Computed values

IrNi3 (space group P4/mmm), (110) surface plane, 5.5-Å-thick slab
functional: r2SCAN+rVV10
work function: 5.1 eV

K2PbHfSe4 (space group P2/m)
functional: r2SCAN
lattice constant a: 7.461 Å
lattice constant b: 4.112 Å
lattice constant c: 7.869 Å

ordered Ta1.5Nb0.5CN (space group P3m1), neutral niobium vacancy, 32-atom host supercell, chemical potentials taken from the elemental phases
functional: PBEsol
formation energy: 3.6 eV

WNiGe (space group Pnma)
functional: HSE06
volume: 13 Å³/atom

CaY2Ru (space group P4/mmm), (110) surface, 4.8 Å film
functional: PBEsol
surface energy: 0.9 J/m2

V4CuNi3 (space group Fmm2)
functional: PBEsol
volume: 12 Å³/atom

IrPdCuGa (space group F-43m), (110) surface, 4.2 Å film
functional: PET-OMat-S (machine-learned potential)
surface energy: 1.5 J/m2

HfTi2Mn8Zn (space group P3m1), manganese-site tungsten (next to 3 Hf, 6 Mn and 3 Ti), dopant: W, 12.5%
functional: r2SCAN
density of states within about 0.4 eV of the Fermi level: 0.999 states/eV per atom

VHfTaC3 (space group I4mm)
functional: SOGGA
remark: doubtful: it includes the strain energy of another functional's geometry
formation energy: -0.6 eV/atom

Pd2ZnIn (space group Fm-3m), (110) surface plane, 6.7-Å-thick slab
functional: r2SCAN
surface energy: 1.1 J/m2

SnS2 (space group I-42d), (110) surface, 6.1 Å film
functional: PBEsol
electron affinity: 5.4 eV
lab value: SnS2 (P-3m1): electron affinity = 4.24 eV

ordered Ge0.25Si0.75 (space group I-42d), (110) surface plane, d_slab = 11.6 Å, hydrogen termination
functional: HSE06
distance between the film's outermost nuclei other than H: 9.713 Å
shortest distance between two atoms other than H: 2.340 Å

LaCoC2 (space group Cc), (010) surface plane, 8.1-Å-thick slab
functional: r2SCAN+rVV10
ionization energy: 2.9 eV

LaZrSi (space group P4/nmm), (100) surface, 4.3 Å film
functional: TM
density of states within about 0.2 eV of the Fermi level: 1.621 states/eV per atom

Ra2TeH2 (space group I4/mmm)
functional: r2SCAN
mean electron effective mass: 0.39 m_e

CaIr4Si2 (space group P42/mnm), (001) surface, 5.7 Å film
functional: HSE06
calculated band gap: 0.0 eV